First-principles data

Formula & Space group & Method & Result \\
\hline
La2Fe3Al9 & C2/c & r²SCAN & V/N 17.5 A^3/atom \\
C9H6O4Zn & P21/c & r2SCAN+rVV10 & first-order pressure coefficient of the electronic gap -147 meV/GPa; calculated band gap volume deformation potential 2.19 eV; calculated hydrostatic deformation potential of the lowest direct gap (dE/d ln V) 1.84 eV; incompressibility K 14.9 GPa \\
rhombohedral ZrWMoO₈ & R3, #146 & r²SCAN & energy separation ΔE to the next valence band 0.01 eV \\
hexagonal Sc₂ZrB₆ & P6/mmm, #191 & r²SCAN & real part ε1 of the complex permittivity for 633 nm light 11; Im(ε) at 633 nm 7.0 \\
monoclinic Ba₂MgIn₂P₄ & C2/m, #12 & r2SCAN+rVV10 & 44 component of the elastic stiffness tensor in Voigt notation 22.4 GPa; 55 component of the elastic stiffness tensor in Voigt notation 25.7 GPa; 66 component of the elastic stiffness tensor in Voigt notation 25.4 GPa; 15 component of the elastic stiffness tensor in Voigt notation -1.7 GPa; 25 component of the elastic stiffness tensor in Voigt notation 3.7 GPa; 35 component of the elastic stiffness tensor in Voigt notation 3.8 GPa \\
monoclinic LaFeAl₁₁ & C2/m, #12 & r²SCAN & 11 component of the elastic stiffness tensor in Voigt notation 157 GPa; 12 component of the elastic stiffness tensor in Voigt notation 49.7 GPa; 13 component of the elastic stiffness tensor in Voigt notation 58.8 GPa; 22 component of the elastic stiffness tensor in Voigt notation 170 GPa; 23 component of the elastic stiffness tensor in Voigt notation 63.4 GPa; 33 component of the elastic stiffness tensor in Voigt notation 114 GPa \\
GaZrBr5 & C2/c & r2SCAN+rVV10 & electron density-of-states effective mass 2.3 mₑ; effective density of states for electrons at T = 300 K 8.5e+19 cm⁻³; energy offset of the second conduction band from the first 0.03 eV; hole effective mass mh* 2.0 mₑ; mdh* 4.9 mₑ; Nv at 300 K 2.7e+20 cm⁻³ \\
monoclinic InSnBr₂F & P2₁/m, #11 & r2SCAN+rVV10 & effective mass of electrons 0.40 mₑ \\